Sc-doped polar orthorhombic HfO2 (Pca2₁) with Sc on 6.25% of cation sites and charge-compensating vacancies on 1.56% of O sites, epitaxially strained to the (111) plane of the polar phase at +3% biaxial strain, in its own lowest-energy orientation, single Hf30Sc2O63 SQS; HSE06 on r²SCAN+rVV10 geometries (remark: not checked against measurements); ΔE relative to the polar Pca2_1 film: 0.0 meV per formula unit
reaction Me-amd* → CH3CNCH3* + CH3N* on Al-terminated Ni2Al3(10-11), Me-amd: N,N'-dimethylacetamidinate; rev-vdW-DF2 (remark: this method missed its lab check); activation energy from the adsorbed reactant: 0.58 eV
adsorbate-free TiN(100), ordered monolayer of the sulfonic acid C10H5F17O3S (R-SO3H → RSO3* + ½ H2, R = 1H,1H,2H,2H-perfluorodecyl), molecules packed at 2.8 per nm², 1 to a cell; BEEF-vdW on rev-vdW-DF2 geometries (remark: not checked against measurements); monolayer formation energy per molecule from the uncoated substrate and the vapor (negative values favorable): -3.39 eV; surface work function prior to functionalisation: 3.15 eV
3C-silicon carbide [F-43m, No. 216], I-for-C substitution (IC), defect charge of +1; HSE06 (remark: from a small supercell, whose images affect the defect strongly); diagonal element of the isotropic on-site force-constant matrix of I: 19.1 eV/Å²
amorphous In-Ga-Zn oxide (In:Ga:Zn = 3:2:1), O atom (neighbours Ga at 1.85 Å (which has 4 O), Zn at 1.89 Å (4 O), In at 2.17 Å (6 O)), defect-free, quenched sample 6, 1 eV broadening, energy scale calibrated to ZnO's measured peak; r²SCAN with half a core hole (remark: such values missed their lab check; a learned potential made the glass); O K-edge absorption threshold (taken at a cross-section of 0.25 Mb): 531.90 eV; E_centroid (O K-edge XAS, 528–548 eV): 538.84 eV; photon energy of the 1st of 2 absorption maxima at the oxygen K edge: 535.5 eV; absorption peak position E_peak at the O K edge (peak 2 of 2): 541.8 eV
Cl on O's site in amorphous Ga-Zn oxide (Ga:Zn = 1:1), at an O site originally bonded to Ga at 1.85 Å, Ga at 1.89 Å, Zn at 1.97 Å, Fermi level at the conduction band minimum, against ½Cl2 and ½O2; HSE06 (relaxed in HSE06) (remark: a learned potential made the glass; not checked against measurements; one site in one model; includes a lasting rearrangement of the glass); formation energy in charge state -1: 2.94 eV
GaSb(110) clean surface, neutral B atom on Ga's site, 1.58 nm² surface cell; r²SCAN+rVV10; average bond length between B in the outermost atomic layer and its host neighbors: 2.26 Å; mean distance from B in the second atomic layer to its bonded host neighbours: 2.34 Å; average B–host bond length for B in the third atomic layer: 2.35 Å; d̄_B-host, fourth atomic layer: 2.36 Å; average B–host bond length for B in the sixth atomic layer: 2.37 Å
amorphous In-Ga oxide (In:Ga = 3:1), O atom (bonded to 3 In at 2.04 to 2.09 Å), defect-free, quenched sample 8; r2SCAN (remark: such values missed their lab check; a learned potential made the glass); ¹⁷O QCC (C_Q): 5.19 MHz; ηQ: 0.45
gaseous BMe2(PH3), name: dimethyl(phosphine)boron; binary-encounter-Bethe (BEB) theory on G0W0 levels//ωB97X-D3(BJ) (remark: not checked against measurements); electron ionization (EI) cross-section peak energy: 64 eV
first transition state in the aqueous cleavage of the Hf-N bond of Hf(OH)3-NHHf(OH)3 (a cluster model of the oxidised surface of a nitride of Hf) by H2O2 (keeping its O-O bond), 3 further explicit waters, etchant at 1 mol/L, a path on which the metal first binds the new group; at this point: Hf-O forms; B3LYP-D4/C-PCM; Hf–N_LG distance (LG: leaving group): 2.200 Å; imaginary frequency magnitude: 80 1/cm; hafnium–oxygen separation along the forming bond: 3.119 Å; forming bond–leaving group bond angle: 71 °
interstitial O near the interface of SiO2 on Si0.75Ge0.25(001) strained to Si, 0.8 Å into the Si0.75Ge0.25 from interface 2, bonded to 2 Si at charge 0, bonded to 2 Si at charge -2; HSE06 (remark: one site in one model; one charge is only metastable; its rebonding leaves an atom further out short of a bond; this method missed its lab check); Et − Ev (0/-1), Si0.75Ge0.25: 4.33 eV; energy from the 0/-1 defect transition level up to the Si0.75Ge0.25 CBM: -3.42 eV; (0/-1) charge transition level above the VBM of amorphous SiO2: 8.72 eV; (0/-1) charge transition level below the CBM of amorphous SiO2: -1.25 eV; Et − Ev (0/-2), Si0.75Ge0.25: 2.37 eV; energy from the 0/-2 defect transition level up to the Si0.75Ge0.25 CBM: -1.46 eV
amorphous Ga-Zn-O with Ga:Zn = 1:2, O atom (bonded to 1 Ga and 3 Zn at 1.85 to 2.10 Å) (the 2nd highest in coupling of 3 such), quenched structure 7, no defects; r2SCAN (remark: such values missed their lab check; a learned potential made the glass; the sign means little, as η is near 1); ¹⁷O QCC (C_Q): -2.06 MHz; ηQ: 0.91
amorphous phase of In-Ga-Zn-O with 2:3:1 cation stoichiometry, O atom (bonded to 2 In and 1 Ga; 3.76 Å from the defect) at an O vacancy (charge +2; the missing O was bonded to 1 In and 2 Ga; nearest metals Ga at 2.2 Å, In at 2.2 Å, Ga at 2.8 Å, Zn at 3.0 Å and In at 3.1 Å); LAK on r²SCAN geometries (remark: such values missed their lab check; a learned potential made the glass); ¹⁷O QCC (C_Q): 4.62 MHz
β-gallium oxide, complex of a Hf-for-Ga substitution and a Zn-for-Ga substitution (HfGa–ZnGa), charge +1, spin 1/2, on the Ga site with 4 O at a mean 1.84 Å and the Ga site with 6 O at a mean 2.00 Å, about C1 symmetry, nucleus: Ga with 4 O at 1.81 to 1.90 Å, 1.9 Å from the atom with the most spin; PBEsol on HSE06 geometries; ⁶⁹Ga quadrupole coupling constant: 23.4 MHz; atomic spin population (Voronoi partitioning): -0.003 electrons
CH3CH2OH* → CH2CH2OH* + H* on Ru(0001) at a p-cymene precoverage of 0.6 nm⁻², 1.59 nm² cell, cymene: p-cymene; harmonic transition-state theory on RPBE//rev-vdW-DF2 (remark: any barrier to entering the layer is left out); log10 of the probability of reaction per impinging gas molecule at 300 °C, provided the layer does not block it: -12.2
associated product pair Cu(acac)Cl + SiCl3OC(CH3)(CHC(CH3)(O)) of the gas-phase ligand exchange between Cu(acac)2 and SiCl4, doublet; acac: acetylacetonate; r²SCAN-D4//ωB97X-D3(BJ) (remark: not checked against measurements); enthalpy relative to the separated reactants at 298 K: -17.7 kJ/mol
Si-Si bond cleavage in SiH(SiH3)2-SiH3 (a cluster model of silicon) by F⁻ in aqueous solution, no explicit water beyond the model, etchant concentration 1 mol·L⁻¹, associative mechanism; r²SCAN-D4/SMD//B3LYP-D4 (remark: this method missed its lab check; rough, as its top isn't a saddle; with so few waters the barrier may be far off); ΔG‡(25 °C, largest rise from reactants or any earlier minimum): 71.4 kJ/mol; log10 k (Eyring, per bond, k in s⁻¹, 25 °C, 1 M etchant): 0.3
amorphous In-Ga oxide (In:Ga = 1:2), Ga atom (bonded to 4 O; 2.75 Å from the defect) at interstitial H (charge -1; as H on metal; nearest metals Ga at 1.6 Å, In at 2.1 Å, Ga at 2.8 Å, Ga at 2.8 Å and Ga at 2.8 Å); LAK on r²SCAN geometries (remark: such values missed their lab check; a learned potential made the glass; usually not the lowest form at this charge); nuclear quadrupole coupling constant C_Q of ⁷¹Ga: 25.6 MHz
conversion of adsorbed Hf(NH2)Br4 to adsorbed Hf(HBr)(NH)Br3 on the Hf/N-terminated HfN(100) surface; r²SCAN+rVV10//rev-vdW-DF2 (remark: the same calculation in rev-vdW-DF2 missed its lab check); activation energy from the adsorbed reactant: 1.90 eV
Langmuir–Hinshelwood step IrH(CO)4* + O* → IrH(CO)3* + CO2* on the (111) surface of Ir precovered with 7.4 O per nm², surface cell area 1.61 nm²; rev-vdW-DF2 (remark: this method missed its lab check on clean surfaces' barriers; an adsorbed state may be short-lived; the barrier may be too low, as DFT didn't follow the whole path; DFT didn't follow the whole path; an earlier saddle may be higher); transition-state energy relative to the separately adsorbed reactants: 0.67 eV
zirconium nitride [Fm-3m, No. 225], stretched along [110], otherwise unconstrained; r2SCAN (remark: past the first instability in r2SCAN); shortest Zr–N bond length at peak stress among bonds present in the unstrained crystal: 2.15 Å; maximum Zr–N bond length at peak stress (bonds as defined in the unstrained crystal): 2.70 Å
Sb_3 on bare Ge(100)-p(2×2) with tilted (buckled) dimers, no chemical reaction with the support; r²SCAN+rVV10 (remark: this method missed its lab check); E(heaped or upright) − E(flat-lying): 0.55 eV
the reaction AlH(CH3)2* → AlH(CH3)* + CH3* on Al/Sc-terminated Al3Sc(111) precovered with 3.0 (Cp) per nm², 2.03 nm² cell; harmonic transition-state theory on r²SCAN+rVV10//rev-vdW-DF2 (remark: the same calculation in rev-vdW-DF2 missed its lab check on clean surfaces' barriers; the surface itself rearranges; may include a further rebuilding of the surface); base-10 logarithm of the forward reaction rate constant in s⁻¹ at 200 °C: 4.5; base-10 logarithm of the forward reaction rate constant in s⁻¹ at 300 °C: 5.8; base-10 logarithm of the forward reaction rate constant in s⁻¹ at 400 °C: 6.7; log10 of the reverse rate constant in s⁻¹ at 300 °C, per site at unit coverages: 3.7; log10 of the probability of reaction per impinging gas molecule at 300 °C, provided the layer does not block it: -1.1
surface reaction CoCl2* → CoCl* + Cl* on CoAl (110), Al/Co-terminated, carrying 6.6 Cl per nm² beforehand, surface cell area 0.91 nm²; RPBE//rev-vdW-DF2 (remark: this method puts whole depositions too far uphill); energy change of the surface reaction, each species adsorbed on its own: 0.11 eV